[HSEsol] Ga2Al2SiGeO10 [P1, No. 1] (remark: doubtful: it includes the strain energy of another functional's geometry): ΔH_mix relative to GaAlGeO5 (Pc) and GaAlSiO5 (Pc) = 2.629 meV/atom